DFT results

the fcc Cu(001) / bcc W(001) junction (listed from the bottom up, matched at 8:5 surface cells, strained by up to 0.5%, each crystal's close-packed rows turned from the last one's by 18°) was studied in LAK + Landauer transport (remark: the same calculation in r2SCAN missed its lab check; an idealized interface), where its specific resistance equals 1.52 fΩ m², its mean reflection coefficient for electrons arriving from the bottom Cu layer equals 65.5 %, its 1 − T̄ for electrons incident from the upper W (T̄ = mean transmission probability) equals 50.8 % and its G/A (Landauer) equals 0.3835 ×10¹⁵ S/m².
Within HSE06 on r2SCAN geometries, an O atom (bonded to 2 In and 1 Zn; 3.39 Å from the defect) at an O vacancy (charge 0; the missing O was bonded to 1 In and 3 Zn; nearest metals In at 1.4 Å, Zn at 1.7 Å, Zn at 2.1 Å, Zn at 2.4 Å and Ga at 3.7 Å) in a-InGaZnO4 (cooling rate 270 K/ps) (remark: such values missed their lab check; a learned potential made the glass) is found to have a ¹⁷O quadrupole coupling C_Q (eQV_zz/h) of 4.56 MHz.
Within r2SCAN+rVV10, the reaction SiH3(g) + H* → SiH4(g) (abstraction by a radical) at a surface Si atom on hydrogen-terminated Si(111) surface (1.15 nm² cell) is found to have a μ_after − μ_before for the surface in this step (per cell, outward component, without any gaseous product) of -0.01 e Å.
Within r2SCAN+rVV10, pseudomorphic Rh/Ni(111) (2 monolayers) is found to have an electron work function of 5.38 eV, a shortest adlayer–Ni(substrate) interatomic distance, first adlayer of 2.58 Å, a first-layer Bader charge per atom of -0.04 e, a layer-resolved Hirshfeld spin moment per atom of the top layer, absolute value of 0.12 μB and a top-layer d-band centroid relative to the Fermi energy of -2.45 eV.
A Ga atom (bonded to 4 O; 3.59 Å from the defect) at interstitial H (charge -1; as H on metal; nearest metals Ga at 1.5 Å, Ga at 2.7 Å, In at 2.8 Å, Ga at 3.0 Å and Ga at 3.0 Å) in amorphous oxide with a metal composition of In:Ga:Zn = 1:2:1 was studied in LAK on r2SCAN geometries (remark: such values missed their lab check; a learned potential made the glass; usually not the lowest form at this charge; includes a lasting rearrangement of the glass), where its ⁷¹Ga quadrupole coupling constant (C_Q) equals 19.1 MHz.
Within r2SCAN+rVV10, the reaction O-H* + HfCl4 → O-HfCl3* + HCl (first ligand exchange) on hydroxylated monoclinic ZrO2(-111), with 4.5 bridging OH per nm² (1.33 nm² cell) (remark: not checked against measurements) is found to have a reaction energy after desorption of the gaseous product, relative to the separated reactants of -1.96 eV, an E(adsorbed products) − E(separated reactants), before desorption of -2.65 eV and an energy needed to release the adsorbed product into the gas phase of 0.69 eV.
Within transition-state theory on rev-vdW-DF2//r2SCAN+rVV10, the reaction N-H* + HfCl4 → N-HfCl3* + HCl at a full inhibitor layer of benzotriazole (bound by benzotriazole + NH2* → C6H4N3* + NH3; 3.4 per nm²) on non-crystalline Si3N4 with 4.3 surface NH2 and 4.3 surface NH per square nanometer (1.16 nm² cell, gas at 10 Pa) (remark: not checked against measurements; from a constrained structure, not a true saddle; its edge-sharing tetrahedra may be unusually reactive; one patch of a glass that a learned potential made; the slab has a lower form; with estimated vibrations) is found to have a log10 of the rate constant from the adsorbed state in s⁻¹ at 250 °C of -7.5.
Within LAK on r2SCAN geometries, an In atom (with a share of the trapped electrons; neighbours O at 2.16, 2.19, 2.22, 2.25 and 2.43 Å; nearest metal In at 3.01 Å; 2.09 Å from the defect) at an O vacancy (charge 0; the missing O was bonded to 3 In; nearest metals In at 1.4 Å, In at 2.1 Å, In at 2.2 Å, In at 3.2 Å and In at 3.6 Å) in amorphous oxide with a metal composition of In:Ga:Zn = 10:1:1 (remark: such values missed their lab check, which had only other elements; a learned potential made the glass) is found to have a ¹¹⁵In NQCC (C_Q) of 149 MHz and an asymmetry parameter of the nuclear quadrupole interaction of 0.83.
CsCl-type PdAl ((001) top surface, current in that plane and perpendicular to [100], single crystal with fully diffuse surfaces) was studied in r2SCAN + a Boltzmann size-effect model (remark: not checked against measurements; its bulk resistivity comes from a calculation that missed its lab check), where its thin-film resistivity at 295 K and 5 nm thickness equals 17.1 uOhm cm, its thin-film resistivity at 295 K and 10 nm thickness equals 12.7 uOhm cm and its thin-film resistivity at 295 K and 20 nm thickness equals 10.1 uOhm cm.
A Ga atom (with a share of the trapped electrons; neighbours O at 1.90, 1.98, 2.01 and 2.11 Å; nearest metal Ga at 2.61 Å; 1.56 Å from the defect) at an O vacancy (charge 0; the missing O was bonded to 3 Ga; nearest metals Ga at 1.4 Å, Ga at 1.6 Å, Ga at 2.3 Å, Ga at 3.4 Å and Zn at 3.4 Å) in amorphous gallium-zinc oxide (2:1 Ga:Zn) was studied in r2SCAN ΔSCF (remark: not checked against measurements; a learned potential made the glass), where its Ga 2p BE shift vs. mean Ga BE of the defect-free film equals -0.31 eV.
A Ga atom (neighbours O at 1.79, 1.81, 1.87 and 2.11 Å; nearest metal Ga at 3.13 Å; 3.92 Å from the defect) at an O vacancy (charge +2; the missing O was bonded to 3 Ga; nearest metals Ga at 1.9 Å, Ga at 1.9 Å, Ga at 2.4 Å, Zn at 2.7 Å and Zn at 3.1 Å) in amorphous oxide with a metal composition of In:Ga:Zn = 1:3:2 was studied in r2SCAN (remark: not checked against measurements; a learned potential made the glass; without the cell's charged background, about 0.2 eV higher per unit of positive charge; with the core hole its sign may differ), where its Ga 1s binding energy shift in the initial-state approximation, relative to the Ga mean in the pristine film equals 0.79 eV and its Ga 1s binding energy shift in the initial-state approximation, relative to the same atom without the defect equals 1.00 eV.
Within rev-vdW-DF2//r2SCAN+rVV10, MoO2Cl2 adsorbed on a full inhibitor layer of hexamethyldisilazane (bound by SiMe3(NHSiMe3) + H* → SiC3H9* + SiC3H11N; 2.7 per nm²) on non-crystalline Al2O3 with 7.2 surface OH groups per square nanometer (1.11 nm² cell) (remark: not checked against measurements; one patch of a glass that a learned potential made; the slab has a lower form) is found to have an energy of molecular adsorption, with negative values meaning bound of -0.38 eV.
Within r2SCAN+rVV10, a surface Cu atom (bonded to 9 Cu, and to As of the adsorbate; level with the adsorbate-free surface's top heavy atom) beside intact adsorbed AsCl3 on clean Cu(111) (coverage 1.14 per nm²) (remark: at best metastable, as a reacted form is lower) is found to have a minimum Cu–Cu bond length of 2.48 Å, a longest Cu-Cu bond distance of 2.58 Å and a substrate–adsorbate bond distance d(Cu–As) of 2.32 Å.
CH2OH_ad → CHOH_ad + H_ad on TiSi2(021) (C49 phase, Si termination, axes b > c > a) was studied in harmonic transition-state theory on RPBE//rev-vdW-DF2, where its log₁₀ of the forward rate constant kf (s⁻¹) at 200 °C equals 1.8, its log₁₀ of the forward rate constant kf (s⁻¹) at 300 °C equals 3.7, its log₁₀ of the forward rate constant kf (s⁻¹) at 400 °C equals 5.1 and its common logarithm of the rate constant of the back reaction in s⁻¹ per site, at 300 °C and unit coverages equals 9.4.
the gas-phase reaction MoOCl3 → MoCl3 + O was studied in CCSD(T)//PBE0-D3(BJ) (remark: not checked against measurements), where its bond dissociation enthalpy (BDE) at 298 K equals 586.4 kJ mol⁻¹.
Within binary-encounter-Bethe (BEB) theory on Hartree-Fock orbitals with an ωB97M-V threshold, gaseous AlHCl (name: chlorohydridoaluminium) (remark: not checked against measurements) is found to have a ⟨σ_ion v⟩ for Maxwellian electrons at kT_e = 2 eV of 4e-16 m³/s, a ⟨σ_ion v⟩ for Maxwellian electrons at kT_e = 3 eV of 2.5e-15 m³/s, a ⟨σ_ion v⟩ for Maxwellian electrons at kT_e = 5 eV of 1.3e-14 m³/s and a ⟨σ_ion v⟩ for Maxwellian electrons at kT_e = 10 eV of 6e-14 m³/s.